Within r²SCAN, LaNiZnGa [R3m, no. 160] is found to have a density of 6.972 g/cm^3, a mean nearest-neighbour distance of 2.584 Å, a lattice parameter a of 4.233 Å, a cell length c of 15.32 Å and a mean Ga-site bond distance (CN = 6) of 2.525 Å.
Within r²SCAN, CaRu2SiP [I4mm, no. 107] is found to have a density of 6.123 g/cm^3, a mean nearest-neighbour distance of 2.497 Å, a lattice parameter a of 4.111 Å, a cell length c of 9.669 Å and a mean Ca-site bond distance (CN = 22) of 3.380 Å.
TaMoPd2 [Cmmm, no. 65] was studied in r²SCAN, where its density equals 13.11 g/cm^3, its mean nearest-neighbour distance equals 2.749 Å, its lattice parameter a equals 5.499 Å, its b equals 8.162 Å, its cell length c equals 2.763 Å and its mean Pd-site bond distance (CN = 12) equals 2.800 Å.
Within r²SCAN, Co4ZrTaSi4 [Cmmm, no. 65] is found to have a density of 8.019 g/cm^3, a mean nearest-neighbour distance of 2.333 Å, a lattice parameter a of 5.167 Å, a b of 9.619 Å, a cell length c of 5.168 Å and a Zr–neighbour distance averaged over the 16 closest atoms of 2.929 Å.
Ca4PTe2Cl [I4/mmm, no. 139] was studied in r²SCAN, where its density equals 3.391 g/cm^3, its mean nearest-neighbour distance equals 2.943 Å, its lattice parameter a equals 6.072 Å, its cell length c equals 12.80 Å and its mean P-site bond distance (CN = 6) equals 2.947 Å.
Within r²SCAN, MgP4O8 [P-1] is found to have a density of 2.666 g/cm^3, a mean nearest-neighbour distance of 1.654 Å, a lattice parameter a of 5.717 Å, a b of 5.844 Å and a mean P-site bond distance (CN = 6) of 2.188 Å.
In4PN2Sb [Pm] was studied in r²SCAN, where its density equals 6.127 g/cm^3, its mean nearest-neighbour distance equals 2.302 Å, its lattice parameter a equals 5.527 Å, its b equals 3.864 Å, its cell length c equals 8.121 Å and its lattice angle β of the conventional cell equals 90.38 deg.
Within r²SCAN, MgSnO3 [Cmcm, no. 63] is found to have a density of 5.865 g/cm^3, a mean nearest-neighbour distance of 2.062 Å, a lattice parameter a of 2.997 Å, a b of 9.772 Å, a cell length c of 7.386 Å and a mean Sn-site bond distance (CN = 6) of 2.075 Å.
B1 InAs (-4.5% uniaxial strain along [110]) was studied in r²SCAN, where its density equals 6.982 g/cm^3, its mean nearest-neighbour distance equals 2.820 Å, its shortest As nearest-neighbour distance equals 2.820 Å, its d_max from As to its first coordination shell equals 2.846 Å and its mean transverse normal strain equals 1.484 %. Experiment gives unstrained InAs (cubic, F-43m) a density of 5.67 g/cm³ (298 K).
MnFe2Hf3Sb6 [P-31m, no. 162] was studied in r²SCAN, where its density equals 9.572 g/cm^3, its mean nearest-neighbour distance equals 2.679 Å, its lattice parameter a equals 7.132 Å, its cell length c equals 5.642 Å, its Mn–neighbour distance averaged over the 6 closest atoms equals 2.632 Å and its Fe–neighbour distance averaged over the 6 closest atoms equals 2.631 Å.
ordered BaHf0.5Ti0.5RhSb2 [C222, no. 21] was studied in r²SCAN, where its density equals 7.400 g/cm^3, its mean nearest-neighbour distance equals 2.886 Å, its lattice parameter a equals 5.979 Å, its b equals 14.99 Å, its cell length c equals 5.979 Å and its mean Sb-site bond distance (CN = 4) equals 2.741 Å.
Within r²SCAN, AlB2-type ZrB2 [P6/mmm, no. 191] is found to have a density of 6.073 g/cm^3, a mean nearest-neighbour distance of 2.069 Å, a lattice parameter a of 3.167 Å, a cell length c of 3.552 Å and a Zr–neighbour distance averaged over the 12 closest atoms of 2.549 Å. Measurements on ZrB2 (P6/mmm) find a density of 6.17 g/cm³ (AlB2 type) and a = 3.168, c = 3.523 Å (hexagonal).
Sn3NiN [Cmcm] was studied in r²SCAN, where its density equals 8.232 g/cm^3, its mean nearest-neighbour distance equals 2.430 Å, its lattice parameter a equals 3.321 Å, its b equals 12.04 Å, its cell length c equals 8.654 Å and its mean Sn-site bond distance (CN = 2) equals 2.421 Å.
Hg6S2Te3Se [P1, no. 1] was studied in r²SCAN, where its density equals 7.694 g/cm^3, its mean nearest-neighbour distance equals 2.647 Å, its lattice parameter a equals 7.291 Å, its b equals 7.674 Å, its cell length c equals 7.687 Å and its Se–neighbour distance averaged over the 4 closest atoms equals 2.700 Å.
Sr2CaMgZn2N4 [Amm2, no. 38] was studied in HSE, where its density equals 4.178 g/cm^3, its mean nearest-neighbour distance equals 2.039 Å, its lattice parameter a equals 5.193 Å, its b equals 5.206 Å, its cell length c equals 12.54 Å and its Ca–neighbour distance averaged over the 5 closest atoms equals 2.575 Å.
Within r²SCAN, ZrIrGe [P-62m, no. 189] is found to have a density of 11.82 g/cm^3, a mean nearest-neighbour distance of 2.619 Å, a lattice parameter a of 6.561 Å, a cell length c of 4.026 Å and a mean Ir-site bond distance (CN = 12) of 2.859 Å.